Simulation summary

a-MoO3 surface (4.1 OH nm⁻²) representing the native oxide of molybdenum, reaction O-H* + MoO2Cl2 → O-MoO2Cl* + HCl at a full inhibitor layer of butylphosphonic acid (bound by BuPO3H2 + OH* → PC4H10O3* + H2O; 3.4 per nm²), less one molecule per cell,, in-plane cell area 1.46 nm², pressure of the gas 10 Pa by transition-state theory on optB88-vdW//r2SCAN+rVV10 (remark: not checked against measurements; from a constrained structure, not a true saddle; one patch of a glass that a learned potential made; the products lie above the transition state; the reference layer relaxed to a lower form; with estimated vibrations) => E_a(from adsorbed state, 400 °C) in the Arrhenius rate law 0.60 eV, log10 k_fwd (k_fwd in s⁻¹, adsorbed reactant) at 400 °C 8.7, log10 of the reaction probability per impingement at T = 400 °C -3.6
amorphous SiO2 with 4.1 OH per nm², reaction [C4H9O3P]H* + MoCl5 → [C4H9O3P]MoCl4* + HCl at a full inhibitor layer of butylphosphonic acid (bound by BuPO3H2 + OH* → PC4H10O3* + H2O; 3.4 per nm²), 1.45 nm² cell, gas at 10 Pa by transition-state theory on HSE06-D3(BJ)//r2SCAN+rVV10 (remark: not checked against measurements; an unconfirmed saddle; one patch of a glass that a learned potential made; the slab has a lower form; with estimated vibrations) => E_a(from adsorbed state, 400 °C) in the Arrhenius rate law 0.64 eV, log10 k_fwd (k_fwd in s⁻¹, adsorbed reactant) at 400 °C 7.4, log10 of the reaction probability per impingement at T = 400 °C -4.3
amorphous HfO2 with 6.7 OH per nm², reaction [C5H7O2]* + HfCp2Cl2 → Cl* + [C5H7O2]Hf(C5H5)2Cl* (HfCp2Cl2 = dichlorobis(cyclopentadienyl)hafnium) at a full inhibitor layer of acetylacetone (enol) (bound by Hacac + OH* → C5H7O2* + H2O; 3.3 per nm²), 1.19 nm² cell, gas at 10 Pa by transition-state theory on HSE06-D3(BJ)//r2SCAN+rVV10 (remark: not checked against measurements; from a constrained structure, not a true saddle; one patch of a glass that a learned potential made; with estimated vibrations) => E_a(from adsorbed state, 250 °C) in the Arrhenius rate law 2.24 eV, log10 k_fwd (k_fwd in s⁻¹, adsorbed reactant) at 250 °C -8.1, log10 of the reverse rate constant in s⁻¹ at 250 °C -1.3, log10 of the site-normalised forward rate (s⁻¹) at 250 °C, reverse step neglected -15.0
amorphous TiO2 with 4.1 OH per nm², reaction MoCl5 → MoCl4* + Cl* at a full inhibitor layer of trimethoxy(propyl)silane (bound by Si(nPr)(OMe)3 + H* → SiC5H13O2* + CH4O; 2.0 per nm²), 1.46 nm² cell, gas at 10 Pa by transition-state theory on rev-vdW-DF2//r2SCAN+rVV10 (remark: not checked against measurements; from a constrained structure, not a true saddle; one patch of a glass that a learned potential made; the true top may be higher; with estimated vibrations) => E_a(from adsorbed state, 400 °C) in the Arrhenius rate law 0.03 eV, log10 k_fwd (k_fwd in s⁻¹, adsorbed reactant) at 400 °C 11.0, log10 of the reverse rate constant in s⁻¹ at 400 °C 8.2, log10 of the site-normalised forward rate (s⁻¹) at 400 °C, reverse step neglected 2.5